Computed values

Ga₂O₃ with an amorphous structure, Ga atom (bonded to 5 O; 4.00 Å from the defect) at interstitial H (charge +1; as a hydroxyl; nearest metals Ga at 2.4 Å, Ga at 2.5 Å, Ga at 2.7 Å, Ga at 3.0 Å and Ga at 3.5 Å); HSE06 on r2SCAN geometries (remark: such values missed their lab check; a learned potential made the glass; includes a lasting rearrangement of the glass); quadrupole coupling C_Q of ⁷¹Ga: -23.0 MHz